First-principles data

Calculations on S vacancy ($\mathrm{v_{S}}$) diffusion in Zr$_{2}$TaS$_{6}$ (C2/m) (path: the easiest that leads in all three directions) with r²SCAN+rVV10 on a learned potential's paths yield a migration barrier E$_{m}$ for 3D percolation of 2.10 eV.
Calculations on the (100) surface of Nb2MoRh (P4/mmm) (ending in half a plane of MoRh over 2 Nb) with DFT-r2SCAN yield a directionally averaged tensile surface stress of 2.9 N/m.